Computed values

According to ωB97M-V/SMD//B3LYP-D4 with no outer waters, the aqueous equilibrium [WO3(OH)]⁻ + C4H6O5 ⇌ [WO2(C4H4O5)(OH)]⁻ + H2O (ligand, in any protonation state: L-malate) (remark: not checked against measurements, and ωB97M-V/SMD's mean absolute error on binding constants is 9.3 log units) has a decadic logarithm of K_eq at 25 °C of 7.7 and a standard reaction Gibbs energy at 25 °C of -43.9 kJ/mol. At the PBEsol + non-self-consistent spin-orbit coupling on rescaled r2SCAN geometries level, a freestanding 0.55 nm (100) film of IrSi (Pnma, No. 62) (6 atomic layers, both faces Si-terminated and cut 1.00 Å above the next Ir layer, 300 K, current along [001]) (remark: not checked against measurements; very sensitive to the Fermi level) shows a ballistic Landauer conductance per unit width at μ − E_F = +0.1 eV of 5.01 G₀/nm. According to RPBE//rev-vdW-DF2, loss of one H atom from adsorbed CH3N(CH3)CH2CH2N to the surface, forming CH3N(CH2)CH2CH2N* and H*, on Al-terminated Ni2Al3(10-11) has an activation energy from the adsorbed reactant of 1.51 eV. According to rev-vdW-DF2, Al(CH3)3 on Al/Rh-terminated RhAl(110) in the presence of preadsorbed CH3 (7.9 × 10¹⁴ cm⁻²) (1.01 nm² cell) (remark: this method missed its lab check on clean surfaces; an adsorbed state may be short-lived; it binds differently on the clean surface) has an adsorption energy penalty vs. the clean surface (positive = weaker binding) of 0.94 eV. At the rev-vdW-DF2//r2SCAN+rVV10 level, the reaction F(g) → F(surface) on F/Rh(111) with 5.4 F atoms nm⁻² adsorbed on the originally clean surface (0.75 nm² cell) (remark: r2SCAN+rVV10 missed its lab check; r2SCAN+rVV10's magnetism here may be an artefact) shows an average reaction energy from zero to this coverage of -3.71 eV. According to r2SCAN+rVV10//rev-vdW-DF2, the reaction Co(tmeda)(CH3)Cl* → Co(tmeda)Cl* + CH3* on Co(0001) (tmeda: tetramethylethylenediamine) (remark: the same calculation in rev-vdW-DF2 missed its lab check; only an estimate, as no saddle converged) has an activation energy from the adsorbed reactant of 0.53 eV. At the PBEsol on r2SCAN+rVV10 geometries level, a freestanding HfO2 membrane with (101) faces and 5 cation layers, derived from the tetragonal P42/nmc polymorph (indexed on a 3.6 × 3.6 × 5.2 Å cell, with 2 H2O taken up on each face per 45 Å² cell) (remark: the same calculation in r2SCAN+rVV10 missed its lab check; the bare film is only metastable; it may have no barrier to the lower form; only metastable) shows a reaction energy per H2O taken up by the bare film (negative if exothermic) of -1.470 eV. At the BEEF-vdW on rev-vdW-DF2 geometries level, an ordered monolayer of the amine C4H11N (R-NH2 → RNH2*, R = butyl) on bare WC(0001), ending in W (3.9 molecules per nm², 2 per cell) (remark: this kind of calculation missed its lab check; such changes were mostly too negative) shows a ΔΦ of -2.50 eV. According to r2SCAN+rVV10, the reaction Si-O + H2 → Si-H + H-O of one molecule with one Si-O bond in bond-switching model of amorphous SiO2 at normal density (at one 1.6 Å bond picked as typical, with the attacked Si bonded to 4 O, and the leaving O to 2 Si at an angle of 147° to the bond, in the product) (remark: the glass is a bond-switching model) has a r(Si_attacked–O_leaving) of 2.86 Å, a Si(attacked)–H(attacking, from the molecule) distance of 1.44 Å, a H–H separation between the attacking and transferring atoms of the molecule of 2.83 Å and a distance between the leaving O and the transferred H of 0.97 Å. According to r²SCAN, polar orthorhombic Hf0.5Zr0.5O2 (space group Pca2_1) with 6.25% of the cations replaced by Mg and 12.5% by Nb (stress-free, one quasi-random Hf13Zr13Nb4Mg2O64 cell) has a mean static dielectric constant at fixed strain of 25.9, a static dielectric constant along the long a axis at fixed strain of 22.2, a low-frequency dielectric constant along [010], clamped cell of 27.9 and a static k value along the polar c axis at fixed strain of 27.6. According to r2SCAN+rVV10, an MFM capacitor at V = 0 (film: Pca21 HfO2 (001), both electrodes: W (110)) (8 cation planes thick, bcc W strained to fit the film, abrupt single-domain model, polarization counted from cubic fluorite, with 1 O added for each outermost cation at its top interface, polarized away from the top interface, at the interface that the polarization points away from) (remark: not checked against measurements) has an interlayer spacing between the last cation layer of the film and the first electrode layer of 3.13 Å, a buckling of the first electrode layer of 0.31 Å, a net Bader charge on the half of the electrode adjacent to the interface of 10.06 e/nm², an average net Bader charge of the outermost O in the film of -1.18 e and a z(outermost O) − z(outermost cations) in the film (z pointing outward) of 1.87 Å. At the rev-vdW-DF2 level, the reaction Ru(C6H6)(chd)* → Ru(chd)* + C6H6* on Al/Ru-terminated RuAl(110) (chd: 1,3-cyclohexadiene) (remark: this method missed its lab check; the path may rise further; only an estimate, as no saddle converged) shows an activation energy from the adsorbed reactant of 1.38 eV and an E_TS − E(gas-phase reactant) of 0.26 eV. According to ωB97M-V//ωB97X-D3(BJ), the gas-phase ion-pair formation e⁻ + Cr(CO)5(CNMe) → Cr(CO)5⁺ + CNMe⁻ (as loosely held pieces) + e⁻ (CNMe: methyl isocyanide) (remark: not checked against measurements; far from the other functionals; the double hybrid and the other functionals disagree; a ground state's spin is unsure) has a thermochemical threshold at 0 K of 9.49 eV. At the HSE06 level, Ir at the Ga position in GaP (net spin 3 μB at charge -1 and 2 μB at charge -2) (remark: the spin is unsure; such values missed their lab check) shows a spectral width of the emission at T = 0 K (e⁻ capture, initial q = -1) of 0.14 eV and a luminescence band width at 0 K for capture of a hole by the defect with charge -2 of 0.15 eV. According to LAK on r2SCAN geometries, a Zn atom (bonded to 4 O; 3.70 Å from the defect) at an O vacancy holding two H (charge +2; as one H on metal and a hydroxyl; the missing O was bonded to 2 In and 2 Zn; nearest metals In at 2.1 Å, In at 2.1 Å, Zn at 2.2 Å, Zn at 2.5 Å and Ga at 3.4 Å) in amorphous InGaZnO4 (cooled at 3 K/ps) (remark: such values missed their lab check; a learned potential made the glass) has a zinc-67 quadrupolar coupling C_Q of -26.1 MHz. According to PBEsol, Mo_4 cluster on the clean m-ZrO2(-111) surface (lowest form found, unreacted with the surface) (remark: the same calculation in r2SCAN+rVV10 missed its lab check; rests on an intact structure that is metastable against reacting with the surface) has a cluster binding energy per atom vs. separated adatoms on the surface (positive = bound) of 2.45 eV and an adatom detachment energy (one atom, final state an isolated adatom) of 3.51 eV. According to HSE06, regular Hf–O bond, near-interface, HfO2 on InP(001) with In termination (3.0 Å into the amorphous HfO2 from interface 1, the upper cation-terminated (001) face of InP against HfO2, total charge 0, reaction: Hf-O + H2 → Hf-H + H-O) (remark: one path at one site in one model; the bonds that change differ from those named; may include a change elsewhere in the stack; not checked against measurements) has a relative energy of the initial state (zero: separated neutral site and H2 gas molecule) of 0.46 eV, an energy of the transition state with respect to the neutral site plus free H2 of 0.98 eV and a final-state energy on the reaction path, measured from the unreacted neutral site and isolated H2 of 0.36 eV. At the HSE06 on r2SCAN geometries level, an In atom (bonded to 6 O; to 5 O without the defect; 3.26 Å from the defect) at an O vacancy (charge +2; the missing O was bonded to 3 In and 1 Ga; nearest metals In at 2.2 Å, Ga at 2.2 Å, In at 2.3 Å, In at 2.5 Å and In at 3.3 Å) in amorphous In-Ga oxide (In:Ga = 3:1) (remark: such values missed their lab check, which had only other elements; a learned potential made the glass; the structure isn't a minimum in HSE06; the sign means little, as η is near 1) shows a ¹¹⁵In quadrupole coupling C_Q (eQV_zz/h) of -232 MHz. At the RPBE + transition-state theory with a kT/h prefactor level, a near-interface O vacancy in interface model 3 of SiO2 on Si(001) (0.9 Å into the Si from interface 1, total charge 0, reaction: Si-Si + H2O → Si-OH + H-Si) (remark: one path at one site in one model; the bonds that change differ from those named; the reactants have a lower arrangement; not checked against measurements) shows a log10 k_f (k_f in s⁻¹, ZPE-corrected) at 125 °C of 7.7 and a log10 k_f (k_f in s⁻¹, ZPE-corrected) at 400 °C of 10.1. According to r2SCAN ΔSCF on r2SCAN+rVV10 geometries, a surface Cu atom (bonded to O, and to N of the adsorbate; 0.5 Å below the adsorbate-free surface's top heavy atom) beside intact adsorbed pyridine on pristine Cu2O (111) facet (coverage 0.81 per nm²) (remark: its lab check passed, but had no case like this; another termination may be more stable; the surface is metastable, as it has a lower form; includes a rearrangement of the slab; its calibration, in a metal, may not carry over; less sure for a transition metal in a compound) has a binding energy E_b of the copper 2p3/2 level with respect to the vacuum level of the surface without adsorbates (calibrated to one measured line) of 937.92 eV. At the HSE06 on r2SCAN geometries level, a Zn atom (bonded to 4 O; 2.94 Å from the defect) at an O vacancy with one H 2.4 Å away (charge -1; as H on metal; the missing O was bonded to 1 In and 2 Zn; the metals nearest to the vacant site are Zn at 1.5 Å, Zn at 1.6 Å, In at 2.4 Å, Zn at 2.8 Å and Zn at 2.9 Å) in a-In–Ga–Zn–O with cation ratio In:Ga:Zn = 5:1:6 (remark: such values missed their lab check; a learned potential made the glass; it may ionize in a larger cell; metals trap two of the electrons, and in HSE06 such forms are almost never as stable as charge +1) shows a zinc-67 quadrupolar coupling C_Q of 24.4 MHz. According to PBEsol, the band of the Ge-B stretch of BH2 bonded to two Ge (the lower in wavenumber of 2 such; one mode per cell) at the reacting site after the step BH3(g) + H* → BH2* + H2(g) (at a surface Ge atom next to Ge) on Si(001)-(2×1):H surface (2.4 nm² cell) (remark: not checked against measurements; the product may have lower forms) has a per-cell infrared absorption intensity for light polarized normal to the surface of 0.0 km/mol. According to LAK on r2SCAN geometries, an O atom (bonded to 3 Ga; 2.74 Å from the defect) at an O vacancy (charge +2; the missing O was bonded to 3 Ga; nearest metals Ga at 1.6 Å, Ga at 2.5 Å, Ga at 2.7 Å, Ga at 3.2 Å and Ga at 3.3 Å) in amorphous Ga2O3 (remark: such values missed their lab check; a learned potential made the glass) has a ¹⁷O NMR quadrupolar coupling parameter C_Q of 2.40 MHz. At the RPBE//r2SCAN+rVV10 level, the reaction F(g) → F(surface) on (2×2)-O/Ir(111) (¼ ML, fcc hollow) after adsorption of 23.6 F per nm² (1.02 nm² cell) (remark: r2SCAN+rVV10 missed its lab check; a rebuilt layer, which a real surface needn't reach) shows an average reaction energy from zero to this coverage of -2.64 eV.